Calculated properties

ferroelectric LiTaO3 (space group R3c), -2.4% biaxial strain in the (0001) plane; GLLB-SC (remark: doubtful); conduction-band effective mass 1.30 m_0
HfTi$_{3}$O$_{8}$ (space group C2/m); DFT-PBE (remark: doubtful); conduction-band effective mass 0.97 m_0
AgSbTi$_{2}$O$_{6}$ (space group R3), under biaxial strain of -0.75% in the (0001) plane; DFT-PBE; conduction-band effective mass 1.28 m_0
LiBr (space group P6$_{3}$/mmc); DFT-PBE; conduction-band effective mass 0.36 m_0